First-principles data

crystal	space group	functional	remark	formation energy [eV/atom]
Ru2O2IBr3	P1	rVV10	doubtful: it relaxed to a cell whose proportions differ from the given one's by over 8%	-0.83